Calculated properties

1. bare GaN(10-10), surface Ga atom (bonded to 3 N, and to Cl of the adsorbate; level with the adsorbate-free surface's top heavy atom; one of 2 alike) beside intact adsorbed ZrCl4, coverage 1.01 per nm²: r2SCAN ΔSCF on r2SCAN+rVV10 geometries (remark: its lab check passed, but had no case like this) ΔBE(Ga 2p3/2) vs. the substrate peak 0.38 eV, initial-state contribution to the Ga 2p3/2 core-level shift relative to the substrate peak 0.28 eV, core-hole screening contribution to the Ga 2p3/2 BE shift relative to the substrate signal 0.10 eV
2. amorphous InGaZnO$_{4}$ surface with OH at an areal density of 6.9 nm⁻², Ga atom (in C2H7GaNO; bonded to O and N, and to 2 O of the surface) of the adsorbed product of the step O-Ga(NMe2)2* + H2O → O-Ga(NMe2)(OH)* + HNMe2 (earlier: Ga(NMe2)3 monomer binds at O-H and loses NMe2 as HNMe2), 0.86 nm⁻² coverage: r2SCAN ΔSCF on r2SCAN+rVV10 geometries (remark: not checked against measurements; one small patch, and a learned potential made the glass; the surface is metastable, as it has a lower form; the product may have lower forms) core-level Ga 2p3/2 binding-energy shift (relative to Ga bonded to 3 N in gaseous Ga(NMe2)3) -0.19 eV, initial-state part of the Ga 2p3/2 shift (relative to Ga bonded to 3 N in gaseous Ga(NMe2)3) 0.21 eV, final-state (screening) part of the Ga 2p3/2 shift (relative to Ga bonded to 3 N in gaseous Ga(NMe2)3) -0.40 eV
3. clean β-Ga$_{2}$O$_{3}$(010) surface, surface Ga atom (bonded to 3 O, and to Cl of the adsorbate; 0.2 Å below the adsorbate-free surface's top heavy atom) beside intact adsorbed SiMe3Cl, 0.73 nm⁻² coverage: PBEsol ΔSCF on r2SCAN+rVV10 geometries (remark: its lab check passed, but had no case like this; the surface is metastable, as it has a lower form; at best metastable, as a reacted form is lower) ΔBE(Ga 2p3/2) vs. the substrate peak 0.25 eV